Simulation summary

According to ωB97M-V/SMD//B3LYP-D4, the third intermediate in the aqueous cleavage of the Si-N bond of Si(NHSiH3)F2-NHSiH3 (a cluster model of silicon nitride) by HF with HCl (3 further explicit waters, etchant at 1 mol/L, its parts already together, associative path; at this point: adduct) has a Wiberg index of the scissile Si–N bond to the leaving group of 0.59, an intrinsic atomic orbital partial charge on the central silicon atom of 1.99 e and a q_IAO(leaving N) of -0.98 e.

According to hybrid DFT (HSE06), a N_3≡Mg configuration, Mg substituting for the dangling-bond Ga, near the interface of SiO2 on the polar Al0.25Ga0.75N faces (0.6 Å into the Al0.25Ga0.75N from interface 1, the metal face, (0001), of Al0.25Ga0.75N against SiO2) (remark: one site in one model; one charge is only metastable; includes a wider rearrangement of the stack; this method missed its lab check) has a trap energy ET − EV for the +1/0 transition, with respect to the Al0.25Ga0.75N valence band of -0.05 eV.

According to DFT (r2SCAN), a Zn atom (bonded to 4 O; to 5 O without the defect; 2.42 Å from the defect) at interstitial H (charge -1; as a hydroxyl; nearest metals Zn at 2.4 Å, Zn at 2.5 Å, Zn at 2.7 Å, Zn at 2.8 Å and In at 2.8 Å) in amorphous In-Zn oxide (In:Zn = 1:5) (remark: such values missed their lab check; a learned potential made the glass; it may ionize in a larger cell; metals trap two of the electrons, and in HSE06 such forms are almost never as stable as charge +1; includes a lasting rearrangement of the glass) has a ⁶⁷Zn quadrupole coupling C_Q (eQV_zz/h) of 19.6 MHz and an electric-field-gradient (EFG) asymmetry η of 0.57.

According to RPBE, diffusion of the pair of substitutional S and a vacancy on Ru sites along the Σ3 (111)[1-10] symmetric tilt grain boundary in CsCl-type RuAl (remark: not checked against measurements) has a migration barrier Em, [1-10] direction of 2.20 eV and a migration barrier Em, [11-2] direction of 2.20 eV.

According to DFT (PBEsol), the band of the bend of OH bonded to two Al and Ru (mixed with the bend of OH bonded to two Al; the highest in wavenumber of 3 such; one mode per cell) at the reacting site after the step O-H* + Ru(EtCp)2 → O-Ru(EtCp)* + EtCpH on hydroxylated α-Al2O3(0001), with 15.3 bridging OH per nm² (1.4 nm² cell) (remark: such values missed their lab check in r2SCAN+rVV10; the product may have lower forms) has a ν̃_harm of 1094 1/cm.

According to r2SCAN+rVV10, a single B adatom on monolayer WSe2 (remark: a lower site may have been missed; the adatom is metastable, as it's lower once it enters or rearranges the surface) has a minimum adatom–Se distance in the ground-state adsorption geometry of 1.93 Å, a perpendicular height over the clean surface's highest atom, in the most favorable site of -0.07 Å, an atoms-in-molecules (AIM) charge at the lowest-energy site of 0.46 e and a magnitude of the Hirshfeld atomic spin population N↑ − N↓ of the adatom at the minimum-energy site of 0.01 μ_B.

At the rev-vdW-DF2 level, the reaction Ni(dmap)* → Ni(CH3N(CH3)CH2C(CH3)O)* + H* on Al-terminated NiAl(100) (dmap: 1-dimethylamino-2-propoxide) (remark: this method missed its lab check; the barrier may be too low, as DFT didn't follow the whole path) shows an activation barrier relative to the adsorbed reactant of 1.39 eV.

At the RPBE//r2SCAN+rVV10 level, the reaction N-H* + TiBr4 → N-TiBr3* + HBr (first ligand exchange) on β-Si3N4(0001) with respective NH2 and NH surface densities of 6.0 and 6.0 nm⁻² (1.50 nm² cell) (remark: not checked against measurements) shows an E_ads before reaction (negative = bound) of 0.49 eV, an E_rxn (non-interacting reactants to non-interacting products) of 0.74 eV, an E(adsorbed products before desorption) − E(separated reactants) of 1.13 eV and a desorption energy E_des of the gaseous product of -0.39 eV.

At the HSE06-D3(BJ)//r2SCAN+rVV10 with a ωB97M-V cluster correction level, the etch step (*Ge)Ge(OH)3 + HF(g) → *GeH + GeF(OH)3(g) (HF breaking the last Ge-Ge back bond; once the site has reacted with 2 H2O) on Ge(111):H (1 H per top Ge) (1.25 nm² cell) (remark: not checked against measurements) shows an E_ads of the reactant (negative if bound) of -0.50 eV.

At the DFT (r2SCAN) level, an extra In atom in amorphous Zn2SiO4 (charge +3, mean over cells' lowest sites) (remark: this method missed its lab check; a learned potential made the glass) shows a nearest-neighbour distance from In of 2.05 Å.

According to HSE06 on r2SCAN geometries, a recoiling Ga atom in GaN (P63mc) (wurtzite structure, bonded to 4 N, 192-atom cell at 0 K, kicked about 3° off the line of one of its bonds, towards that neighbour, 3° from pointing at a bonded neighbour, 108° from the c axis, on a line that passes 0.1 Å from the N atom 1.9 Å ahead, one trajectory after a recoil of 27.1 eV) (remark: not checked against measurements) has a trajectory maximum of E_pot − E_pot(perfect crystal) of 23.20 eV.

At the binary-encounter-Bethe (BEB) theory on G0W0 levels//ωB97X-D3(BJ) level, gaseous Nb(NtBu)H (name: (tert-butylimido)hydridoniobium) (remark: not checked against measurements) shows an electron-impact ionization rate constant (Maxwellian EEDF, Te = 2 eV) of 1.6e-15 m³/s, an electron-impact ionization rate constant (Maxwellian EEDF, Te = 3 eV) of 8.6e-15 m³/s, an electron-impact ionization rate constant (Maxwellian EEDF, Te = 5 eV) of 4.2e-14 m³/s and an electron-impact ionization rate constant (Maxwellian EEDF, Te = 10 eV) of 1.8e-13 m³/s.